Simulation summary

- Y4Al2O (space group I4/mmm), (100) surface, 9.1 Å film: DFT-LDA density of states within about 0.2 eV of the Fermi level 0.865 states/eV per atom
- Ba2PtSi (space group R3m), neutral Si vacancy, 28-atom cell, from the pure elements: r2SCAN+SOC (remark: doubtful: it includes the strain energy of another functional's geometry) formation energy 1.38 eV
- SnLiBr3 (space group Cmc21): DFT-LDA electron effective mass 0.70 electron masses
- TiNi (space group Pnma): HSEsol density of states within about 0.2 eV of the Fermi level 0.311 states/eV per atom
- ZnLi4N2 (space group R-3m), (11-20) surface, thickness t = 5.4 Å: HSE06 hybrid DFT surface energy 0.85 J/m²
- Ru3Rh3Co (space group R3m): r2SCAN meta-GGA calculated band gap 0.00 eV
- molybdenum mononitride (space group P3m1), Re(Mo), 1-in-18 replacement: OFR2 (remark: doubtful: it includes the strain energy of another functional's geometry) substitution energy 2.00 eV
- GaNiTa (space group I4mm), (110) surface, thickness t = 12.1 Å: r2SCAN meta-GGA density of states within about 0.2 eV of the Fermi level 0.579 states/eV per atom
- Hg2ZnTe3 (space group P3m1), (11-20) surface, 4.5 Å film: DFT-LDA electron affinity 3.90 eV
- Sb2AsSe2 (space group C2/m), sheet, 2 layers: HSE12s+SOC electron affinity 3.78 eV
- Nb4Ga2BC (space group P-31m): BEEF-vdW density of states within about 0.4 eV of the Fermi level 0.382 states/eV per atom
- MoIr (space group P4/mmm), (110) surface, 5.8 Å film: SCAN+rVV10 calculated band gap 0.00 eV; vs measured: bulk MoIr (Pmma): band gap = 0 eV (a metal, no gap)
- RuY6Sb2 (space group P-62m), (10-10) surface, thickness t = 21.1 Å: DFT (PBEsol) surface energy 0.96 J/m²
- La2Rh3Au (space group R-3m), neutral Au vacancy, 24-atom cell: HSE06 hybrid DFT density of states within about 0.4 eV of the Fermi level 0.520 states/eV per atom
- AlTi2C MAX phase, Sb(Al), 1-in-8 replacement: r2SCAN-L density of states within about 0.4 eV of the Fermi level 0.388 states/eV per atom
- strontium digermanide (space group R-3m), V(Sr)^0, germanium-rich, 24 atoms/cell: SG4 (remark: doubtful) formation energy 1.39 eV